Calculated properties

Compound, System, Method, Remark, "Surface excess energy per unit area relative to the parent crystal, averaged over both sides [J/m²]", Energy with respect to the bulk monoclinic (P21/c) phase [meV per cation]
vacuum-separated ZrO2 (110) slab containing 8 cation planes and constructed from the cubic structure (space group Fm-3m), before adsorption, one-shot HSE06 on r2SCAN+rVV10 orbitals and geometries, "not checked against measurements; the film left that phase as it relaxed, and what it became depends on the search", 1.172, 508.0